{"formula": "a rearranged form of bare monoclinic ZrO2(001), after replacing 5.6 O per nm² by 2 Br each", "case": "1.07 nm² cell", "xc": "r2SCAN+rVV10", "remark": "a rebuilt layer, which a real surface needn't reach; from a provisional projection", "arithmetic mean of the Br-Zr ICOHP over added Br atoms bonded to 2 Zr [eV]": -2.88, "mean Br-Zr bond order (ICOBI) for added Br bonded to 2 Zr": 0.53}